First-principles data

At the r²SCAN level, orthorhombic Cu2GeSe3 (remark: doubtful: it includes the strain energy of another functional's geometry) shows a relative energy vs. Cc ordering of -0.184 meV atom⁻¹.